Simulation summary

HSE06 with spin-orbit coupling where it matters, averaged at 300 K, over all directions gives In3AsP2 (Cc) a mean hole mass in HSE06 of 0.491 mₑ.

HSE06 hybrid DFT gives ZnZrNb2O8 (C2/c) a calculated band gap of 4.93 eV.

r2SCAN meta-GGA gives Ga3SiCN3 (P3m1) (temperature: 300) a lattice thermal conductivity in its best direction at 300 K by the Boltzmann equation in r2SCAN of 179.52 W/(m K), a mean lattice thermal conductivity with one isotope of each element at 300 K by the Boltzmann equation in r2SCAN of 181.02 W/(m K), a share of the heat-carrying phonons' scattering that is by four-phonon collisions at 300 K by the Boltzmann equation in r2SCAN of 3.0 %, a free path beyond which half of the heat is carried at 300 K by the Boltzmann equation in r2SCAN of 487.2 nm, a lattice thermal conductivity along a at 300 K by the Boltzmann equation in r2SCAN of 179.52 W/(m K) and a lattice thermal conductivity along b at 300 K by the Boltzmann equation in r2SCAN of 179.52 W/(m K).

r2SCAN meta-GGA gives TlNbO4 (P2/c) a lattice thermal conductivity along a at 300 K by the Boltzmann equation in r2SCAN of 5.43 W/(m K), a lattice thermal conductivity along b at 300 K by the Boltzmann equation in r2SCAN of 3.35 W/(m K), a lattice thermal conductivity along c at 300 K by the Boltzmann equation in r2SCAN of 6.86 W/(m K), a free path beyond which half of the heat is carried at 300 K by the Boltzmann equation in r2SCAN of 19.2 nm, a mean lattice thermal conductivity with one isotope of each element at 300 K by the Boltzmann equation in r2SCAN of 5.22 W/(m K) and a share of the heat-carrying phonons' scattering that is by four-phonon collisions at 300 K by the Boltzmann equation in r2SCAN of 5.8 %.

r2SCAN meta-GGA predicts that Ba2Pb3O8 (C2/m) has a volume of 17.8 Å³ per atom.

HSE06 hybrid DFT predicts that Y2HfO5 (Cmcm) has a lattice thermal conductivity in its best direction at 300 K by the Boltzmann equation in HSE06 of 12.79 W/(m K).

r2SCAN meta-GGA gives rhombohedral Y2Co17 an energy of formation of -0.07 eV per atom.

r2SCAN meta-GGA predicts that ScHf3 (Cmcm) has a logarithmic mean energy of the phonons that couple of 13.6 meV and a product of λ and the phonons' mean square energy in r2SCAN of 82 meV².

r2SCAN+U predicts that the MgMnO3 ilmenite (0001) surface has an ionization potential of 5.84 eV.

r2SCAN meta-GGA predicts that the orthorhombic dimolybdenum carbide (111) surface has a work function of 3.90 eV. In experiments on Mo2C (phase not stated), the work function is 4.74 eV.

Boltzmann equation in the hybrid HSE06 predicts that MgZn2S3 (Cmc21) has a share of the lattice thermal conductivity that is tunnelling between modes at 300 K by the Boltzmann equation in HSE06 of 0.93 %, a ratio of the best direction's lattice thermal conductivity to the worst's at 300 K by the Boltzmann equation in HSE06 of 1.15, a lattice thermal conductivity in HSE06 at 300 K in the worst direction of 14.5 W/(m K), a mean width of the phonons, as a share of their frequency, at 300 K by the Boltzmann equation in HSE06 of 1.28 % and a mean lattice thermal conductivity at 300 K by the Boltzmann equation in HSE06 of 15.52 W/(m K).

r2SCAN meta-GGA predicts that Ti3V2Si3 (P63/mcm) has a net moment of 0.00 μB per atom.

r2SCAN meta-GGA predicts that Zr3SnO8 (P2) has a net moment of 0.00 μB per atom.

r2SCAN meta-GGA predicts that Sc4MgIn3 (Pmma) has a density of 5.09 g/cm³, an energy above competing phases of 25 meV/atom, a cohesive energy of 3.57 eV/atom and a states at Fermi level of 0.49 per eV per atom.

r2SCAN+rVV10 gives Cd4BeS5 (I-4) an energy of formation of -0.86 eV per atom.

r2SCAN meta-GGA predicts that MgIn5S8 (R-3m) (spin-orbit: if heavy) has a phonon-limited resistivity at 300 K along the best direction in r2SCAN, with any correction for spin-orbit coupling of 63.86 μΩ cm, a ratio of the highest to the lowest resistivity by direction in r2SCAN, with any correction for spin-orbit coupling of 1.28, a phonon-limited resistivity at 77 K by Ziman's formula in r2SCAN, with any correction for spin-orbit coupling of 11.06 μΩ cm, a rise of the phonon-limited resistivity with temperature at 300 K in r2SCAN, with any correction for spin-orbit coupling of 0.373 % per K, a Drude lifetime of the electrons at 300 K in r2SCAN, with any correction for spin-orbit coupling of 7.9 fs and a plasma energy in r2SCAN of 2.89 eV.

r2SCAN+rVV10 predicts that the KSrCu2Te4 (001) surface (I4mm) has a surface energy of 0.46 J/m².

r2SCAN meta-GGA gives Ti2BC (Cmcm) a volume of 10.6 Å³ per atom.

linear response in r2SCAN predicts that MgZnGa2 (P4/mmm) has an electron-phonon coupling λ in r2SCAN of 0.72.

ensemble Monte Carlo (on r2SCAN's valleys corrected by HSE06, with an input set by hand) predicts that BaSrInSbO6 (F-43m) (bands: hse06, direction: fastest, kelvin: 300, field: 156, length: 50, deformation: 0.5) (remark: with an input chosen by hand, with imaginary phonons left out) has a maximum drift velocity of electrons of 2.56 10⁷ cm/s, a field at which electrons reach 90% of their maximum velocity of 280 kV/cm, a drift velocity of electrons at 156 kV/cm of 1.38 10⁷ cm/s, a mean energy of electrons at 156 kV/cm of 0.072 eV, a mean velocity of electrons over their first 50 nm at 156 kV/cm of 1.31 10⁷ cm/s and an electron mobility along the field by Monte Carlo of 130 cm²/(V s).

Boltzmann equation in r2SCAN, with S's mass set to 79 predicts that CuIn5Se4S4 (P-42m) (temperature: 300, mass of: S, mass: 79.0) has a mean lattice thermal conductivity at 300 K by the Boltzmann equation in r2SCAN, with one element's mass changed of 3.39 W/(m K), a lattice thermal conductivity in its best direction at 300 K by the Boltzmann equation in r2SCAN, with one element's mass changed of 3.60 W/(m K), a lattice thermal conductivity in its worst direction at 300 K by the Boltzmann equation in r2SCAN, with one element's mass changed of 2.96 W/(m K), a ratio of the best direction's lattice thermal conductivity to the worst's at 300 K by the Boltzmann equation in r2SCAN, with one element's mass changed of 1.22, a mean lattice thermal conductivity with one isotope of each element at 300 K by the Boltzmann equation in r2SCAN, with one element's mass changed of 3.41 W/(m K) and a mean width of the phonons, as a share of their frequency, at 300 K by the Boltzmann equation in r2SCAN, with one element's mass changed of 1.59 %.

Boltzmann equation in r2SCAN predicts that Y4Al4O11 (P1) has a share of the lattice thermal conductivity that is tunnelling between modes at 300 K by the Boltzmann equation in r2SCAN of 7.35 %, a ratio of the best direction's lattice thermal conductivity to the worst's at 300 K by the Boltzmann equation in r2SCAN of 1.41, a lattice thermal conductivity in its worst direction at 300 K by the Boltzmann equation in r2SCAN of 7.39 W/(m K), a mean width of the phonons, as a share of their frequency, at 300 K by the Boltzmann equation in r2SCAN of 1.70 %, a mean lattice thermal conductivity at 300 K by the Boltzmann equation in r2SCAN of 9.07 W/(m K) and a mean lattice thermal conductivity in r2SCAN at 300 K in grains of 20 nm of 3.11 W/(m K).

r2SCAN meta-GGA predicts that the MnCoGa (10-12) surface (P-3m1) has a surface energy of 1.68 J/m².

a calculation of effective masses (r2SCAN on HSE06's structure, without spin-orbit coupling) predicts that CdZn3Te4 (P-43m) has a holes' distance to the next band at their edge of 0.00 eV.